DFT results

At the r2SCAN+rVV10 level, tricarbonyl(trimethylenemethane)ruthenium adsorbed on a full inhibitor layer of aniline (bound by aniline → C6H6N* + H*; 2.7 per nm²), less one molecule per cell, on adsorbate-free (010) face of NiSi (Miller indices referred to the Pnma cell with b shortest) (1.13 nm² cell) (remark: the slab has a lower form) shows a shortest distance from the molecule's H to the surface's Ni of 2.71 Å, an elevation of the precursor's Ru above the highest non-hydrogen atom of the undisturbed layer of 0.3 Å and a Bader net charge of the adsorbate of -0.07 e.